{"formula": "TiSi2 (titanium disilicide)", "sg": "Cmcm", "case": "vacancy-assisted chromium migration, Ti-site substitution plus Ti vacancy, a < c < b cell convention", "xc": "RPBE on r2SCAN geometries", "remark": "not checked against measurements; an upper bound; activation energies built on it missed their lab check", "E_m along [001] [eV]": 4.38, "upper bound on the migration barrier within the (010) plane [eV]": 4.84, "E_m (3D), upper bound [eV]": 5.90, "energy of the highest solute–vacancy exchange transition state above the lowest-energy solute–vacancy pair [eV]": 3.02}
{"formula": "Ag", "sg": "Fm-3m", "case": "Ca migration by the vacancy mechanism, on Ag's site, paired with a vacancy of Ag", "xc": "PBEsol on r2SCAN geometries", "remark": "not checked against measurements", "migration energy for three-dimensional diffusion [eV]": 0.66, "energy of the highest solute–vacancy exchange transition state above the lowest-energy solute–vacancy pair [eV]": 0.23, "impurity–vacancy binding energy (positive if attractive) [eV]": 0.17}
{"formula": "Ni2Al3", "sg": "P-3m1", "case": "vacancy-assisted silicon migration, replacing aluminum, with an aluminum-site vacancy as its partner", "xc": "r2SCAN meta-GGA", "remark": "not checked against measurements; activation energies built on it missed their lab check", "in-plane migration barrier, (001) plane [eV]": 1.18, "E_m (3D), upper bound [eV]": 1.27, "energy of the highest solute–vacancy exchange transition state above the lowest-energy solute–vacancy pair [eV]": 1.18}
{"formula": "diffusion of the interstitial C along the (112)[1-10] symmetric tilt grain boundary in θ-CuAl2", "xc": "RPBE", "remark": "not checked against measurements; some host atoms leave their sites in the lowest form", "E_m along [1-10] [eV]": 1.38, "E_m along [11-1] [eV]": 1.38, "minimum migration barrier over directions, relative to the bulk value [eV]": 0.61, "migration barrier in the easiest direction minus the bulk's, plus the segregation energy [eV]": 0.33}
{"formula": "RhAl (rhodium aluminide)", "sg": "Pm-3m", "case": "vacancy-assisted iron migration, replacing aluminum, with an aluminum-site vacancy as its partner", "xc": "RPBE on r2SCAN geometries", "remark": "not checked against measurements; activation energies built on it missed their lab check", "migration energy for three-dimensional diffusion [eV]": 2.36, "energy of the highest solute–vacancy exchange transition state above the lowest-energy solute–vacancy pair [eV]": 2.36}
{"formula": "bromellite (beryllia)", "case": "nitrogen interstitial migration, path: the lowest for long-range travel, charge -3", "xc": "r2SCAN meta-GGA", "remark": "not checked against measurements", "E_m [eV]": 2.92, "migration volume (positive if pressure raises the barrier) [Å3]": 3.7, "slope of migration energy vs. tensile biaxial strain in the (001) plane [meV/%]": -14, "lowest (signed) strain coefficient of the migration energy among orientations, under uniaxial tension along [100] [meV/%]": -44, "highest change in migration barrier per unit tensile strain over all orientations, uniaxial stress along [100] [meV/%]": 53}
{"formula": "NbSi2 (niobium disilicide)", "sg": "P6_222", "case": "cadmium interstitial migration", "xc": "r2SCAN meta-GGA", "remark": "not checked against measurements", "E_m along [001] [eV]": 1.23, "migration energy for three-dimensional diffusion [eV]": 1.26, "solution energy at the highest saddle point, relative to bulk Cd [eV]": 6.52}
{"formula": "NiSi2 (nickel disilicide)", "sg": "Fm-3m", "case": "vacancy-assisted aluminum migration, replacing silicon, with a silicon-site vacancy as its partner", "xc": "PBEsol on r2SCAN geometries", "remark": "not checked against measurements; an upper bound; activation energies built on it missed their lab check", "migration energy for three-dimensional diffusion [eV]": 1.28, "energy of the highest solute–vacancy exchange transition state above the lowest-energy solute–vacancy pair [eV]": 1.04}
{"formula": "NbN", "sg": "P-6m2", "case": "Ga migration by the vacancy mechanism, on N's site, paired with a vacancy of N", "xc": "PBEsol on r2SCAN geometries", "remark": "not checked against measurements; activation energies built on it missed their lab check", "in-plane migration barrier, (001) plane [eV]": 3.14, "E_m (3D), upper bound [eV]": 5.64, "energy of the highest solute–vacancy exchange transition state above the lowest-energy solute–vacancy pair [eV]": 1.77}
{"formula": "NiSi (nickel monosilicide)", "sg": "Pnma", "case": "cadmium interstitial migration, lattice parameters b < a < c", "xc": "optB86b-vdW on r2SCAN geometries", "remark": "not checked against measurements", "E_m along [010] [eV]": 2.11, "migration energy for three-dimensional diffusion [eV]": 2.56, "solution energy at the highest saddle point, relative to bulk Cd [eV]": 5.50}
{"formula": "C-type scandium(III) oxide", "case": "gallium interstitial migration, path: the lowest for long-range travel, charge +3", "xc": "DFT (PBEsol)", "remark": "not checked against measurements", "E_m [eV]": 1.44, "migration volume (positive if pressure raises the barrier) [Å3]": 6.1, "strain derivative of the migration barrier for biaxial strain in the (001) plane (tensile positive), minimum over orientations [meV/%]": -137, "maximum ∂E_m/∂ε_biax over orientations, (001) plane, tensile strain positive [meV/%]": -32, "lowest (signed) strain coefficient of the migration energy among orientations, under uniaxial tension along [110] [meV/%]": -103, "highest change in migration barrier per unit tensile strain over all orientations, uniaxial stress along [110] [meV/%]": 45}
{"formula": "diffusion of the pair of substitutional B and a vacancy on Si sites along the coincidence interface of tetragonal MoSi2(110) with N-terminated TiN(111)", "case": "coincidence-site match of 4:9 surface cells, θ = 0.1°, TiN strain 0.9%, 0.6%", "xc": "RPBE", "remark": "the same calculation in r2SCAN missed its lab check; an idealized interface", "E_m along [-111] [eV]": 1.89, "E_m (in-plane, ⊥ [-111]) [eV]": 1.89, "minimum migration barrier over directions, relative to the bulk value [eV]": 1.33, "migration barrier in the easiest direction minus the bulk's, plus the segregation energy [eV]": -0.76}
{"formula": "TaN (tantalum mononitride)", "sg": "P-62m", "case": "germanium interstitial migration", "xc": "r2SCAN meta-GGA", "remark": "not checked against measurements", "E_m along [001] [eV]": 4.07, "E_m (3D), upper bound [eV]": 4.24, "energy of the true interstitial relative to the lowest-energy configuration, in which it occupies a host site [eV]": 2.54, "E_m for the direct interstitial mechanism, solute never residing on a host site [eV]": 1.70}
{"formula": "diffusion of the pair of substitutional C and a vacancy on N sites along the Σ13 (510)[001] symmetric tilt grain boundary in rock-salt TiN", "xc": "RPBE", "remark": "not checked against measurements", "E_m along [001] [eV]": 2.52, "E_m along [1-50] [eV]": 3.60, "minimum migration barrier over directions, relative to the bulk value [eV]": -1.61, "migration barrier in the easiest direction minus the bulk's, plus the segregation energy [eV]": -1.73}
{"formula": "RhSi", "sg": "Pnma", "case": "Sn migration by the vacancy mechanism, on Si's site, paired with a vacancy of Si, axes b < a < c", "xc": "PBEsol on r2SCAN geometries", "remark": "not checked against measurements; activation energies built on it missed their lab check", "E_m along [010] [eV]": 1.43, "E_m (3D), upper bound [eV]": 2.72, "energy of the highest solute–vacancy exchange transition state above the lowest-energy solute–vacancy pair [eV]": 1.38}
{"formula": "diffusion of the interstitial F along the coincidence interface of C54 TiSi2(001) with Si-terminated 3C-SiC(111)", "case": "supercell of 3:7 surface unit cells, 10.7° in-plane rotation, 1.6% and 1% strain applied to SiC, indexed with a < b < c", "xc": "DFT (PBEsol)", "remark": "the same calculation in r2SCAN missed its lab check; an idealized interface; some host atoms leave their sites in the lowest form", "E_m along [110] [eV]": 1.24, "E_m (in-plane, ⊥ [110]) [eV]": 1.24, "minimum migration barrier over directions, relative to the bulk value [eV]": 0.95, "migration barrier in the easiest direction minus the bulk's, plus the segregation energy [eV]": -0.87}
{"formula": "ZrN (zirconium mononitride)", "sg": "Fm-3m", "case": "magnesium interstitial migration", "xc": "optB86b-vdW on r2SCAN geometries", "remark": "not checked against measurements", "migration energy for three-dimensional diffusion [eV]": 1.82, "solution energy at the highest saddle point, relative to bulk Mg [eV]": 10.23}
{"formula": "Ti2N (dititanium nitride)", "sg": "P4_2/mnm", "case": "gallium interstitial migration", "xc": "r2SCAN meta-GGA", "remark": "not checked against measurements", "E_m along [001] [eV]": 0.07, "migration energy for three-dimensional diffusion [eV]": 2.33, "solution energy at the highest saddle point, relative to bulk Ga [eV]": 4.01}
{"formula": "TaB2 (tantalum diboride)", "sg": "P6/mmm", "case": "vacancy-assisted silicon migration, replacing tantalum, with a tantalum-site vacancy as its partner", "xc": "optB86b-vdW on r2SCAN geometries", "remark": "not checked against measurements; an upper bound; activation energies built on it missed their lab check", "in-plane migration barrier, (001) plane [eV]": 4.44, "E_m (3D), upper bound [eV]": 6.92, "energy of the highest solute–vacancy exchange transition state above the lowest-energy solute–vacancy pair [eV]": 0.86}
{"formula": "Ti2AlC", "sg": "P6_3/mmc", "case": "antimony interstitial migration", "xc": "r2SCAN meta-GGA", "remark": "not checked against measurements", "in-plane migration barrier, (001) plane [eV]": 1.38, "E_m (3D), upper bound [eV]": 9.43, "solution energy at the highest saddle point, relative to bulk Sb [eV]": 1.41}
{"formula": "Ta (tantalum metal)", "sg": "P4_2/mnm", "case": "manganese interstitial migration", "xc": "PBEsol on r2SCAN geometries", "remark": "not checked against measurements; activation energies built on it missed their lab check", "E_m along [001] [eV]": 1.36, "migration energy for three-dimensional diffusion [eV]": 1.39}
{"formula": "rutile GeO2", "sg": "P42/mnm", "case": "Ag migration by the interstitial mechanism, path: the lowest for long-range travel along one line, charge +1", "xc": "r2SCAN meta-GGA", "remark": "not checked against measurements", "E_m [eV]": 0.19}
{"formula": "W2N (ditungsten nitride)", "sg": "I4_1/amd", "case": "silicon interstitial migration", "xc": "r2SCAN meta-GGA", "remark": "not checked against measurements; the host's order may not be its lowest; the ideal crystal is unstable in this method; a lower, disordered structure isn't counted", "in-plane migration barrier, (001) plane [eV]": 1.74, "migration energy for three-dimensional diffusion [eV]": 2.41, "solution energy at the highest saddle point, relative to bulk Si [eV]": 6.34}
{"formula": "TiC (titanium monocarbide)", "sg": "Fm-3m", "case": "vacancy-assisted palladium migration, replacing carbon, with a carbon-site vacancy as its partner", "xc": "RPBE on r2SCAN geometries", "remark": "not checked against measurements; activation energies built on it missed their lab check", "migration energy for three-dimensional diffusion [eV]": 2.49, "energy of the highest solute–vacancy exchange transition state above the lowest-energy solute–vacancy pair [eV]": 0.77}
{"formula": "Ru2Al3", "sg": "I4/mmm", "case": "vacancy-assisted bismuth migration, from substitutional Bi on the Ru sublattice plus an Ru vacancy, the most stable pair having Bi on an Al site", "xc": "PBEsol on r2SCAN geometries", "remark": "not checked against measurements; an upper bound; activation energies built on it missed their lab check", "in-plane migration barrier, (001) plane [eV]": 3.57, "E_m (3D), upper bound [eV]": 7.33, "energy of the highest solute–vacancy exchange transition state above the lowest-energy solute–vacancy pair [eV]": 2.11}
{"formula": "Ta4N3", "sg": "I4/mmm", "case": "ruthenium interstitial migration, rock-salt (B1) derivative with ordered vacancies", "xc": "r2SCAN meta-GGA", "remark": "not checked against measurements; the ideal crystal is unstable in this method; a lower path may be missing", "in-plane migration barrier, (001) plane [eV]": 2.91, "migration energy for three-dimensional diffusion [eV]": 3.24, "solution energy at the highest saddle point, relative to bulk Ru [eV]": 8.96}
{"formula": "HfC (hafnium monocarbide)", "sg": "Fm-3m", "case": "vacancy-assisted titanium migration, replacing hafnium, with a hafnium-site vacancy as its partner", "xc": "RPBE on r2SCAN geometries", "remark": "not checked against measurements; a lower path may be missing; activation energies built on it missed their lab check", "migration energy for three-dimensional diffusion [eV]": 5.34, "energy of the highest solute–vacancy exchange transition state above the lowest-energy solute–vacancy pair [eV]": 5.34}
{"formula": "W2C", "sg": "P-31m", "case": "Zn migration by the vacancy mechanism, on W's site, paired with a vacancy of W", "xc": "RPBE on r2SCAN geometries", "remark": "not checked against measurements; activation energies built on it missed their lab check", "E_m along [001] [eV]": 2.87, "E_m (3D), upper bound [eV]": 3.27, "energy of the highest solute–vacancy exchange transition state above the lowest-energy solute–vacancy pair [eV]": 2.43}
{"formula": "ZrC (zirconium monocarbide)", "sg": "Fm-3m", "case": "vacancy-assisted cobalt migration, replacing carbon, with a carbon-site vacancy as its partner", "xc": "RPBE on r2SCAN geometries", "remark": "not checked against measurements; activation energies built on it missed their lab check", "migration energy for three-dimensional diffusion [eV]": 1.92, "energy of the highest solute–vacancy exchange transition state above the lowest-energy solute–vacancy pair [eV]": 0.44}
{"formula": "diffusion of the pair of substitutional Ta and a vacancy on Si sites along the (114)[1-10] symmetric tilt grain boundary in C11b MoSi2", "xc": "RPBE", "remark": "not checked against measurements", "E_m along [22-1] [eV]": 4.93}
{"formula": "Ir", "sg": "Fm-3m", "case": "K migration by the vacancy mechanism, on Ir's site, paired with a vacancy of Ir", "xc": "RPBE on r2SCAN geometries", "remark": "not checked against measurements", "migration energy for three-dimensional diffusion [eV]": 2.36, "energy of the highest solute–vacancy exchange transition state above the lowest-energy solute–vacancy pair [eV]": 0.17, "impurity–vacancy binding energy (positive if attractive) [eV]": 0.73}
{"formula": "diffusion of the O self-interstitial along the (-101) twin boundary in monoclinic HfO2", "case": "charge -2", "xc": "r2SCAN meta-GGA", "remark": "this method missed its lab check; no finite-size charge correction; may depend on the cell's width", "E_m along [010] [eV]": 1.72, "minimum migration barrier over directions, relative to the bulk value [eV]": 0.90}